Simulation summary

Formula & Symmetry & Case & Theory & Remark & Result \\
\hline
gas-phase bond fission of CH3CHF yielding CH3CH + F & - & parent molecule: 1-fluoroethyl radical & PBE0-D3(BJ)//ωB97X-D3(BJ) & not checked against measurements; a ground state's spin is unsure & bond dissociation energy at 0 K 5.16 eV \\
amorphous indium gallium zinc oxide with an atomic ratio of In:Ga:Zn = 1:1:2 & - & O atom (neighbours Ga at 1.86 Å (which has 4 O), Zn at 1.96 Å (4 O), In at 2.15 Å (3 O); 4.35 Å from the defect) at an O vacancy holding one H (charge 0; as H on metal; the missing O was bonded to 1 In, 1 Ga and 2 Zn; nearest metals Ga at 1.8 Å, Zn at 2.3 Å, In at 2.5 Å, Zn at 2.5 Å and Ga at 3.4 Å) & HSE06 on r²SCAN geometries & not checked against measurements; a learned potential made the glass; this form is never the stable one in HSE06 & isotropic ¹⁷O hyperfine coupling -47.3 MHz; principal ¹⁷O hyperfine value (smallest in size) -34.5 MHz; principal ¹⁷O hyperfine value (middle in size) -34.9 MHz; principal ¹⁷O hyperfine value (largest in size) -72.5 MHz \\
the reaction CH3C* → CH2C* + H* on Mo/N-terminated β-Mo2N(001) & - & - & RPBE//rev-vdW-DF2 & - & activation barrier from the adsorbed reactant 0.39 eV \\
*SiClN(CH3)2 → *SiN(CH3)2 + *Cl on t-MoSi2(112) (tetragonal phase, Si-terminated) & - & - & rev-vdW-DF2 & this method missed its lab check & activation barrier from the adsorbed reactant 0.43 eV \\
cubic yttrium oxide & Ia-3, cubic & Se substituting for O & HSE06 & this charge state isn't settled & distance from the Se atom to its nearest neighbour, O (charge +6) 1.69 Å; displacement of the Se atom from the lattice site (charge +6) 2.40 Å; distance from the Se atom to its nearest neighbour, O (charge +4) 1.77 Å; displacement of the Se atom from the lattice site (charge +4) 2.05 Å; distance from the Se atom to its nearest neighbour, O (charge +2) 1.84 Å; displacement of the Se atom from the lattice site (charge +2) 1.34 Å \\
Y-doped monoclinic Hf0.5Zr0.5O2 (P21/c) with Y on 6.25% of cation sites and charge-compensating vacancies on 1.56% of O sites & - & Hf15Zr15Y2O63 SQS supercell, one configuration, matched to the polar phase's (111) plane at 0% biaxial strain, own lowest-energy orientation & r²SCAN+rVV10 & the monoclinic phase is strongly distorted & density 7.677 g/cm³; effective polar phonon frequency 270 cm-1 \\
isolated Mg⁰–Zr⁰ atom pair & - & lowest state found, E(AB) − E(A) − E(B) & scalar-relativistic PBE0 & not checked against measurements & interaction energy (0.2 Å apart) 9048.4 eV; interaction energy (0.25 Å apart) 5607.6 eV; interaction energy (0.3 Å apart) 3651.8 eV; interaction energy (0.35 Å apart) 2499.0 eV; interaction energy (0.4 Å apart) 1787.7 eV; interaction energy (0.45 Å apart) 1320.8 eV \\
clean Ir(111) surface & - & O atom (bonded to H and C, and to Ir of the surface) of intact adsorbed iPrOH, adsorbate coverage of 0.98 per nm² & PBEsol ΔSCF on r²SCAN+rVV10 geometries & not checked against measurements & core-level O 1s binding-energy shift (relative to O bonded to H and C in gaseous iPrOH, after adding the adsorbate-free surface's work function) -0.37 eV \\
Nb4AlC3 MAX phase & - & relaxed using the r2SCAN functional & HSE06 & - & ballistic conductance per area (across the (0001) plane) 0.228 ×10¹⁵ S/m²; ballistic conductance per area (across the (10-10) plane) 0.363 ×10¹⁵ S/m²; ballistic conductance per area (across the (11-20) plane) 0.369 ×10¹⁵ S/m²; ballistic conductance per area (across the (10-11) plane) 0.363 ×10¹⁵ S/m² \\
Ag solutes at the symmetric Σ3 (111)[1-10] tilt boundary in bcc Mo & - & solute concentration per unit boundary area: 1.45 nm⁻² & RPBE & the same calculation in r2SCAN missed its lab check & segregation energy from its most stable site in bulk Mo (negative if bound) (most stable site) -1.21 eV \\
amorphous InGaZnO4 of low density (5.53 g/cm³) & - & O atom (bonded to 2 In and 1 Zn; 3.02 Å from the defect) at an O vacancy (charge 0; the missing O was bonded to 2 In and 1 Ga; nearest metals In at 1.5 Å, In at 2.0 Å, Ga at 2.9 Å, Ga at 3.2 Å and In at 3.2 Å) & LAK on r²SCAN geometries & such values missed their lab check; a learned potential made the glass & quadrupole coupling C_Q of ¹⁷O 4.82 MHz \\
amorphous Si3N4 with 4.3×10¹⁴ cm⁻² NH2 and 4.3×10¹⁴ cm⁻² NH & - & reaction [C5H9O2]* + HfCl4 → Cl* + [C5H9O2]HfCl3 at a full inhibitor layer of pivalic acid (bound by tBuCOOH + NH2* → C5H9O2* + NH3; 3.4 per nm²), less one molecule per cell,, 1.16 nm² supercell & r²SCAN+rVV10 & not checked against measurements; an unconfirmed saddle; its edge-sharing tetrahedra may be unusually reactive; one patch of a glass that a learned potential made; the slab has a lower form & transition-state energy (relative to the separated reactants) 0.55 eV; activation barrier (from the adsorbed state) 1.94 eV \\
Ru(0001) covered by one pseudomorphic Re monolayer & - & - & RPBE & the added element's arrangement is assumed & work function 5.2 eV \\
amorphous In-Zn-O with In:Zn = 1:2 & - & Zn atom (bonded to 4 O; 3.93 Å from the defect) at interstitial H (charge +1; as a hydroxyl; nearest metals Zn at 2.4 Å, Zn at 2.6 Å, Zn at 2.6 Å, In at 2.7 Å and In at 2.8 Å) & r2SCAN & such values missed their lab check; a learned potential made the glass & quadrupole coupling C_Q of ⁶⁷Zn 25.2 MHz; field-gradient asymmetry η 0.31 \\
ZrO2 (zirconia) & Pca2_1, orthorhombic & Ce substituting for Zr & DD-RSH-CAM & not checked against measurements & zero phonon line (hole capture at charge -1) 4.12 eV; relaxation energy (hole capture at charge -1) 1.19 eV; mean phonon energy (hole capture at charge -1) 75 meV; lower bound on the Huang Rhys factor (hole capture at charge -1) 15.9; classical barrier to nonradiative capture (hole capture at charge -1) 1.80 eV; emission peak if radiative (hole capture at charge -1) 2.93 eV \\
amorphous Al2O3 substrate (OH density 7.2/nm²) after the Ru(EtCp)2 precursor chemisorbs on O-H* and loses one ligand as EtCpH to leave O-Ru(EtCp)* & - & reaction Ru(EtCp)* + H2 → RuH* + EtCpH, 1.11 nm² supercell & rev-vdW-DF2//r²SCAN+rVV10 & not checked against measurements; one patch of a glass that a learned potential made; the reference surface relaxed to a lower form; the slab has a lower form & reaction energy (from the separated reactants to the adsorbed products) 0.28 eV; reaction energy (from the separated reactants to the separated products) 4.06 eV; reaction energy (from the separated reactants to the separated products, with the surface annealed) 3.49 eV; desorption energy of the gaseous product 3.78 eV \\